kesterite Ag2ZnGeS4 in I-4, at 300 K; r2SCAN meta-GGA; lattice thermal conductivity (κl) along [100]: 0.79 W/(m K); lattice thermal conductivity along [010]: 0.79 W/(m K); κL along c: 0.66 W/(m K)
CaSc2O4 in Cmcm, at 600 K; r2SCAN meta-GGA; lattice thermal conductivity (κl) along [100]: 6.3 W/(m K); lattice thermal conductivity along [010]: 5.1 W/(m K); κL along c: 4.3 W/(m K)
SrSiN2 in P21/c, at 600 K; r2SCAN meta-GGA; lattice thermal conductivity (κl) along [100]: 2.0 W/(m K); lattice thermal conductivity along [010]: 2.7 W/(m K); κL along c: 3.3 W/(m K)
Fe2MgCu3O8 in R-3m, for T = 600 K; r²SCAN+U (remark: metallic, and in good metals electrons carry most of the heat; the lattice part leaves out scattering by electrons, so may be too high); lattice heat conductivity: 4.9 W/(m K); isotopically pure κph: 5.0 W/(m K); polycrystalline lattice thermal conductivity (100 nm grain size): 4.0 W/(m K); lattice thermal diffusivity αL: 1.3 mm²/s; constant-volume heat capacity: 3.81 MJ/(m³ K); heat-capacity-weighted anharmonic phonon linewidth as a percentage of frequency: 5.3
Zn2CuCa2As3 in P63/mmc, for T = 300 K; r2SCAN meta-GGA; lattice thermal conductivity (κl) along [100]: 4.7 W/(m K); lattice thermal conductivity along [010]: 4.7 W/(m K); κL along c: 2.1 W/(m K)
ErZnAsO in P4/nmm, at 600 K; r2SCAN meta-GGA; lattice heat conductivity: 2.8 W/(m K); isotopically pure κph: 2.8 W/(m K); polycrystalline lattice thermal conductivity (100 nm grain size): 2.3 W/(m K); lattice thermal diffusivity αL: 1.2 mm²/s; constant-volume heat capacity: 2.39 MJ/(m³ K); heat-capacity-weighted anharmonic phonon linewidth as a percentage of frequency: 5.5
In3AsS3 in Cm, for T = 600 K; r²SCAN+rVV10; lattice heat conductivity: 0.98 W/(m K); isotopically pure κph: 0.98 W/(m K); polycrystalline lattice thermal conductivity (100 nm grain size): 0.83 W/(m K); lattice thermal diffusivity αL: 0.66 mm²/s; constant-volume heat capacity: 1.49 MJ/(m³ K); heat-capacity-weighted anharmonic phonon linewidth as a percentage of frequency: 7.1
BeZnO2 in I-42d, for T = 600 K; r2SCAN meta-GGA; lattice thermal conductivity (κl) along [100]: 12 W/(m K); lattice thermal conductivity along [010]: 12 W/(m K); κL along c: 9.8 W/(m K)
EuKSiS4 in P21, for T = 300 K; r2SCAN meta-GGA; lattice heat conductivity: 0.74 W/(m K); isotopically pure κph: 0.74 W/(m K); polycrystalline lattice thermal conductivity (100 nm grain size): 0.59 W/(m K); lattice thermal diffusivity αL: 0.51 mm²/s; constant-volume heat capacity: 1.43 MJ/(m³ K); heat-capacity-weighted anharmonic phonon linewidth as a percentage of frequency: 3.7
Zn2Sr2O2TeSe in P3m1, for T = 300 K; r2SCAN meta-GGA; lattice thermal conductivity (κl) along [100]: 5.0 W/(m K); lattice thermal conductivity along [010]: 5.0 W/(m K); κL along c: 2.1 W/(m K)
K2SnO3 in Pnma, at 300 K; r2SCAN meta-GGA; lattice thermal conductivity (κl) along [100]: 2.3 W/(m K); lattice thermal conductivity along [010]: 1.1 W/(m K); κL along c: 0.94 W/(m K)
SmBS3 in Pna21, for T = 300 K; r2SCAN meta-GGA; lattice thermal conductivity (κl) along [100]: 1.6 W/(m K); lattice thermal conductivity along [010]: 1.4 W/(m K); κL along c: 1.9 W/(m K)